Calculated properties

DD-PBE0 on HSE06 geometries predicts that the Fe_i defect in monoclinic hafnium(IV) oxide (space group P21/c) (charge +3, spin 3/2, about Ci symmetry, nucleus: O with 1 Fe at 1.81 Å and 3 Hf at 2.19 to 2.29 Å, 1.81 Å from the atom with the most spin, mean of 2 alike) has an isotropic hyperfine parameter a for ¹⁷O of -2.69 MHz, a ¹⁷O dipolar hyperfine coupling T (A∥ = a_iso + 2T) of 3.43 MHz, an eQV_zz/h at the ¹⁷O nucleus of -3.41 MHz and a spin-up minus spin-down electron count in the atom's Voronoi cell of 0.070 electrons.
r²SCAN+rVV10 predicts that the reaction O-H* + MoCl5 → O-MoCl4* + HCl at a full inhibitor layer of benzotriazole (bound by benzotriazole + OH* → C6H4N3* + H2O; 3.6 per nm²), less one molecule per cell, on a-Al2O3 (7.2 OH/nm²) (surface cell area 1.11 nm²) (remark: not checked against measurements; one patch of a glass that a learned potential made; the slab has a lower form) has a reaction energy from the separated reactants to the separated products of -1.13 eV.
PBE0-D3(BJ)//ωB97X-D3(BJ) predicts that the gas-phase dissociative electron attachment e⁻ + SiH2Et2 → SiHEt2⁻ + H (remark: not checked against measurements) has a 0 K thermochemical threshold energy of 2.84 eV.
PBEsol (partly with r²SCAN force constants) + T-matrix and Boltzmann transport gives the Si_Ga defect in alpha-gallium sesquioxide (space group R-3c) (defects of charge +1 at 1×10²⁰ cm⁻³, no scattering by free electrons or holes, mean over crystal directions) (remark: the same calculation in r2SCAN missed its lab check on dopants that give free carriers; the defect's scattering is probably a little low) a phonon heat conductivity at a temperature of 200 K of 24.0 W/m·K, a phonon heat conductivity at a temperature of 400 K of 10.5 W/m·K and a phonon heat conductivity at a temperature of 600 K of 6.89 W/m·K.